{"formula": "hydroxylated monoclinic HfO2(001), with 7.6 bridging OH per nm²", "case": "surface Hf atom (bonded to 6 O, and to N of the adsorbate; 0.9 Å below the adsorbate-free surface's top heavy atom) beside the adsorbed product of the step O-H* + O-Hf(NMe2)3* → (O)2Hf(NMe2)2* + HNMe2 (earlier: Hf(NMe2)4 binds at O-H and loses NMe2 as HNMe2), coverage 0.95 per nm²", "xc": "PBEsol ΔSCF on r²SCAN+rVV10 geometries", "remark": "its lab check passed, but had no case like this; the product may have lower forms; less sure for a transition metal in a compound", "Hf 4f7/2 BE shift from the substrate signal [eV]": -0.05}